Simulation summary

amorphous HfO₂ with a crystalline Os metal gate / r2SCAN with HSE06 band edges (remark: a learned potential made the glass; doubtful) / Schottky barrier Φ_p 3.41 eV
amorphous HfO₂ with a crystalline Nb₃Ru metal gate, interfacial oxygen 4.5 nm⁻² / r2SCAN with HSE06 band edges (remark: a learned potential made the glass; doubtful) / Schottky barrier Φ_p 3.776 eV
amorphous Nb₀.₉Ga₀.₁O₂.₄ deposited on GaN / r2SCAN with hybrid band edges (remark: a learned potential made the glass) / valence-edge offset (barrier for holes from GaN into Nb₀.₉Ga₀.₁O₂.₄) 1.359 eV
amorphous Al₂O₃ with a RuZn metal gate / r2SCAN with HSE06 band edges (remark: a learned potential made the glass; doubtful) / Schottky barrier Φ_p 4.512 eV
amorphous Al₂O₃ with a crystalline CrRu metal gate, interfacial oxygen 7 nm⁻² / r2SCAN with HSE06 band edges (remark: a learned potential made the glass; doubtful) / Schottky barrier Φ_p 3.241 eV
amorphous Al₀.₉Ga₀.₁O₀.₉₁N₀.₃₉ deposited on GaN / r2SCAN with hybrid band edges (remark: a learned potential made the glass) / valence-edge offset (barrier for holes from GaN into Al₀.₉Ga₀.₁O₀.₉₁N₀.₃₉) 0.097 eV
largely disordered Tc3Zr on amorphous HfO2 with 7 O/nm² between them / r2SCAN with HSE06 band edges (remark: a learned potential made the glass; doubtful) / Schottky barrier Φ_p 3.696 eV
OsRu on amorphous Al2O3 / r2SCAN with HSE06 band edges (remark: a learned potential made the glass; doubtful) / Schottky barrier Φ_p 3.741 eV
amorphous Al₀.₇Hf₀.₃ON₀.₄₃ deposited on GaN / r2SCAN with hybrid band edges (remark: a learned potential made the glass) / valence-edge offset (barrier for holes from GaN into Al0.7Hf0.3ON0.43) 0.337 eV
amorphous HfSiO₄ with a crystalline Al metal gate, interfacial oxygen 2 nm⁻² / r2SCAN with HSE06 band edges (remark: a learned potential made the glass; doubtful) / Schottky barrier Φ_p 4.864 eV
amorphous ZrO₂ with a crystalline WAlC₂ metal gate, interfacial oxygen 2 nm⁻² / r2SCAN with HSE06 band edges (remark: a learned potential made the glass; doubtful) / Schottky barrier Φ_p 4.142 eV
amorphous Zr₀.₇La₀.₃O₁.₅₉N₀.₁₈ deposited on 4H-SiC / r2SCAN with hybrid band edges (remark: a learned potential made the glass) / valence-edge offset (barrier for holes from 4H-SiC into Zr₀.₇La₀.₃O₁.₅₉N₀.₁₈) 1.558 eV